Computed values

Hf$_{Ru}^{0}$ in Al1 Cr1 Hf1 Ru1 in F$\bar{4}$3m (32-atom supercell) was studied in LAK (remark: doubtful: the moment doesn't fit the electron count, so bands are partly filled on this k-mesh), where its net magnetic moment of the simulation cell (spin only) equals 21.77 μ_B and its largest atomic spin magnetic moment equals 3.344 μ_B.
Within r2SCAN, a neutral Se vacancy (next to 1 Mo and 2 Nb) in a sheet of NbMo2Se6 (27-atom cell) (remark: doubtful: the moment doesn't fit the electron count, so bands are partly filled on this k-mesh) is found to have a net magnetic moment of the simulation cell (spin only) of 1.106 μ_B and a largest atomic spin magnetic moment of 0.310 μ_B.
Within PBEsol, Ru$_{Fe}$ (site 1 of 2) in Fe4 Ir7 Ni1 in P$\bar{3}$m1 (with 6.25% ruthenium) (remark: doubtful: differences from other cells or methods may come from unequal k-meshes, smearings or other settings) is found to have a net magnetic moment of the simulation cell (spin only) of 33.44 μ_B.
Within PBEsol, Al$_{Si}$ in Hf1 O8 Si1 Sn2 in I$\bar{4}$m2 (1-in-4 replacement) is found to have a net magnetic moment of the simulation cell (spin only) of 0.980 μ_B and a largest atomic spin magnetic moment of 0.089 μ_B.
Ta$_{Zn}$ in wurtzite ZnSe (with 12.5% tantalum) was studied in r2SCAN+rVV10, where its net magnetic moment of the simulation cell (spin only) equals 2.969 μ_B and its largest atomic spin magnetic moment equals 1.521 μ_B.
Pd substituting for Cu in AgCu2PS4 in Pmn21 (6.25% Pd) was studied in r2SCAN+D3(BJ), where its net magnetic moment of the simulation cell (spin only) equals 1 μ_B and its largest atomic spin magnetic moment equals 0.412 μ_B.
V$_{Mg}^{0}$ (site 3 of 3) in Mg3 N4 Sn1 Sr1 in Cm (27-atom supercell) was studied in PBEsol+D3(BJ), where its net magnetic moment of the simulation cell (spin only) equals 2 μ_B and its largest atomic spin magnetic moment equals 0.609 μ_B.
Ta$_{Cu}$ in ilmenite-type CuVO$_3$ in R$\bar{3}$ (1-in-8 replacement) was studied in B3PW91, where its net magnetic moment of the simulation cell (spin only) equals 4 μ_B and its largest atomic spin magnetic moment equals 1.038 μ_B.